Crystal & System & Method & Remark & Thermochemical threshold at 0 K [eV] \\
\hline
the gas-phase dissociative ionization e⁻ + Rh(MeCp)(cod) → Rh(cod)⁺ + MeCp + 2 e⁻ & cod: 1,5-cyclooctadiene & PBE0-D3(BJ)//ωB97X-D3(BJ) & not checked against measurements & 9.75 \\
gas-phase dissociative ionization e⁻ + BBr3(py) → BBr3⁺ + pyridine + 2 e⁻ & py: pyridine & PBE0-D3(BJ)//ωB97X-D3(BJ) & not checked against measurements & 11.48 \\
reaction Te(SiH3)Cl(g) + e⁻ → Te(SiH3)⁺(g) + Cl(g) + 2e⁻ & - & CCSD(T)//ωB97X-D3(BJ) & not checked against measurements & 10.97 \\
gas-phase dissociative ionization e⁻ + IrMe(CO) → IrMe⁺ + CO + 2 e⁻ & - & PBE0-D3(BJ)//ωB97X-D3(BJ) & not checked against measurements; includes a large, rough spin-orbit shift & 10.64 \\